DFT results

| compound | space group | system | functional | remark | result | experimental value |
|---|---|---|---|---|---|---|
| La4Zn4Al3In | Pm | - | rev-vdW-DF2 | - | density of electronic states g(E) within roughly 0.4 eV on either side of the Fermi level 0.613 states/eV per atom | - |
| Cr<sub>3</sub>NiN | No. 115 | fixed Cr<sub>3</sub>PtN cell | DFT-PBEsol | - | density of electronic states g(E) within roughly 0.4 eV on either side of the Fermi level 1.162 states/eV per atom; largest local magnetic moment (spin contribution) 1.417 Bohr magnetons | - |
| Fe<sub>4</sub>Pt<sub>6</sub>CoNi | No. 123 | - | DFT-HSE06 | - | density of electronic states g(E) within roughly 0.4 eV on either side of the Fermi level 0.410 states/eV per atom; electron spin polarization in an energy window around E<sub>F</sub> -46.51 %; largest local magnetic moment (spin contribution) 3.457 Bohr magnetons | - |
| HgInGa<sub>4</sub>S<sub>8</sub> | No. 111 | fixed HgInGa<sub>4</sub>Se<sub>8</sub> cell | DFT-HSE06 | - | density of electronic states g(E) within roughly 0.4 eV on either side of the Fermi level 0.208 states/eV per atom | - |
| Sc<sub>2</sub>GeSe | No. 47 | - | DFT-r2SCAN | - | density of electronic states g(E) within roughly 0.4 eV on either side of the Fermi level 0.241 states/eV per atom; E − E(Pmmn ordering) 7.794 meV atom⁻¹ | - |
| Pd3Cd7 | Im-3m | on the lattice of Pd3Ga7 | DFT-r2SCAN | doubtful | density of electronic states g(E) within roughly 0.4 eV on either side of the Fermi level 0.317 states/eV per atom | - |
| LaMnPtGe<sub>2</sub> | No. 119 | under biaxial strain of -1% in the (001) plane | DFT-r2SCAN | - | density of electronic states g(E) within roughly 0.4 eV on either side of the Fermi level 0.381 states/eV per atom; largest local magnetic moment (spin contribution) 3.933 Bohr magnetons; E<sub>strained</sub> − E<sub>unstrained</sub> 2.284 meV atom⁻¹; mean biaxial stress (tension positive) -1.833 GPa | - |
| TiMo<sub>3</sub>Se<sub>2</sub>Te<sub>6</sub> | No. 156 | - | r²SCAN+rVV10 | - | density of electronic states g(E) within roughly 0.4 eV on either side of the Fermi level 0.236 states/eV per atom | - |
| CoPd<sub>2</sub>IrGe<sub>8</sub> | No. 5 | - | DFT-r2SCAN | - | density of electronic states g(E) within roughly 0.4 eV on either side of the Fermi level 0.293 states/eV per atom | - |
| CoNiCu3 | Cm | - | DFT (LDA) | - | density of electronic states g(E) within roughly 0.4 eV on either side of the Fermi level 0.745 states/eV per atom; electron spin polarization in an energy window around E<sub>F</sub> -43.18 %; largest local magnetic moment (spin contribution) 1.507 Bohr magnetons | - |
| monoclinic WTiNb2O8 | Cm, no. 8 | - | DFT-PBEsol | - | density of electronic states g(E) within roughly 0.4 eV on either side of the Fermi level 0.215 states/eV per atom | - |
| TiVPt2Se8 | P2/m | on the lattice of ZrVPt2Se8 | GAM | - | density of electronic states g(E) within roughly 0.4 eV on either side of the Fermi level 0.525 states/eV per atom; electron spin polarization in an energy window around E<sub>F</sub> 37.00 %; largest local magnetic moment (spin contribution) 1.696 Bohr magnetons | - |
| Y<sub>2</sub>ScZn<sub>6</sub>Al<sub>6</sub> | No. 69 | [001] axis strained uniaxially by +2.4% | BEEF-vdW | - | density of electronic states g(E) within roughly 0.4 eV on either side of the Fermi level 0.296 states/eV per atom | - |
| Fe<sub>3</sub>Co<sub>2</sub>Ni<sub>7</sub> | No. 5 | - | DFT-PBEsol | - | density of electronic states g(E) within roughly 0.4 eV on either side of the Fermi level 0.848 states/eV per atom; electron spin polarization in an energy window around E<sub>F</sub> -47.85 %; largest local magnetic moment (spin contribution) 2.747 Bohr magnetons | - |
| Hf<sub>4</sub>AlC<sub>3</sub> | No. 194 | fixed Hf<sub>4</sub>InC<sub>3</sub> cell | DFT-r2SCAN | - | density of electronic states g(E) within roughly 0.4 eV on either side of the Fermi level 0.213 states/eV per atom | - |
| SrPdIn<sub>3</sub>Ga | No. 8 | [010] axis strained uniaxially by -0.5% | DFT-r2SCAN | - | density of electronic states g(E) within roughly 0.4 eV on either side of the Fermi level 0.364 states/eV per atom | - |
| La<sub>4</sub>CuO<sub>7</sub> | No. 12 | - | WC | - | density of electronic states g(E) within roughly 0.4 eV on either side of the Fermi level 0.064 states/eV per atom | - |
| SrCa<sub>3</sub>MgIn<sub>3</sub> | No. 160 | R3m chemical order, 25% hetero-pairs | DFT-HSE06 | - | density of electronic states g(E) within roughly 0.4 eV on either side of the Fermi level 0.424 states/eV per atom | - |
| Cr<sub>3</sub>Te<sub>4</sub> | No. 148 | - | DFT-PBEsol | - | density of electronic states g(E) within roughly 0.4 eV on either side of the Fermi level 0.668 states/eV per atom | - |
| WOs3P6Sb2 | Cm | on the lattice of WMo3P6Sb2 | DFT-PBEsol | - | density of electronic states g(E) within roughly 0.4 eV on either side of the Fermi level 0.485 states/eV per atom | - |
| As2Ir2O7 | Fd-3m | - | WC | - | density of electronic states g(E) within roughly 0.4 eV on either side of the Fermi level 0.330 states/eV per atom | - |
| MnF3 | Pm-3m | spins alternating (111) planes | DFT-PBEsol | - | density of electronic states g(E) within roughly 0.4 eV on either side of the Fermi level 0.547 states/eV per atom; largest local magnetic moment (spin contribution) 3.355 Bohr magnetons; total energy relative to the ferromagnetically initialized calculation 366.3 meV per Mn atom | MnF3 (monoclinic, C2/c): ordered moment = 4 μB (for Mn, neutron diffraction) |
| NbW2Al | P4/mmm | P4/mmm order with 33% unlike pairs | TM | - | density of electronic states g(E) within roughly 0.4 eV on either side of the Fermi level 0.702 states/eV per atom | - |
| Mg<sub>3</sub>NbIr<sub>4</sub> | No. 123 | - | DFT-PBEsol | - | density of electronic states g(E) within roughly 0.4 eV on either side of the Fermi level 0.267 states/eV per atom | - |
| Sn<sub>2</sub>In<sub>2</sub>Te<sub>5</sub> | No. 156 | P3m1 chemical order, 36% hetero-pairs | DFT-HSE06 | - | density of electronic states g(E) within roughly 0.4 eV on either side of the Fermi level 0.220 states/eV per atom | - |
| AgFeSnSe<sub>4</sub> | No. 74 | under biaxial strain of -1% in the (001) plane | DFT-PBEsol | - | density of electronic states g(E) within roughly 0.4 eV on either side of the Fermi level 0.631 states/eV per atom; electron spin polarization in an energy window around E<sub>F</sub> -45.44 %; largest local magnetic moment (spin contribution) 0.828 Bohr magnetons; E<sub>strained</sub> − E<sub>unstrained</sub> 1.086 meV atom⁻¹; mean biaxial stress (tension positive) -0.744 GPa | - |
| TiCu<sub>3</sub>Al<sub>2</sub> | No. 194 | - | DFT-PBEsol | - | density of electronic states g(E) within roughly 0.4 eV on either side of the Fermi level 0.465 states/eV per atom; Voigt–Reuss–Hill shear modulus 64.89 GPa; VRH-averaged elastic modulus E 168.4 GPa; stiffness matrix element C11 244.4 GPa; stiffness matrix element C12 118.4 GPa; stiffness matrix element C13 73.52 GPa | - |
| Pd<sub>10</sub>Au<sub>2</sub>SeS | No. 139 | [001] axis strained uniaxially by +2% | DFT-PBEsol | - | density of electronic states g(E) within roughly 0.4 eV on either side of the Fermi level 0.639 states/eV per atom; E<sub>strained</sub> − E<sub>unstrained</sub> 2.243 meV atom⁻¹; tension-positive uniaxial stress 2.417 GPa | - |
| Ta6W5Nb | Immm | -1.5% biaxial strain in the (001) plane, other dimensions held | DFT-HSE06 | - | density of electronic states g(E) within roughly 0.4 eV on either side of the Fermi level 0.699 states/eV per atom; E<sub>strained</sub> − E<sub>unstrained</sub> 13.93 meV atom⁻¹; mean biaxial stress (tension positive) -9.216 GPa | - |
| CGe13Si2 | P3m1 | - | GFN1-xTB (tight binding) | - | density of electronic states g(E) within roughly 0.4 eV on either side of the Fermi level 0.131 states/eV per atom | - |
| MoMn<sub>3</sub>Te<sub>8</sub> | No. 166 | - | rev-vdW-DF2 | - | density of electronic states g(E) within roughly 0.4 eV on either side of the Fermi level 0.674 states/eV per atom; electron spin polarization in an energy window around E<sub>F</sub> -6.76 %; largest local magnetic moment (spin contribution) 2.905 Bohr magnetons | - |
| PtTiNb<sub>2</sub>S<sub>8</sub> | No. 156 | - | HSE06+D3(BJ) | - | density of electronic states g(E) within roughly 0.4 eV on either side of the Fermi level 0.283 states/eV per atom | - |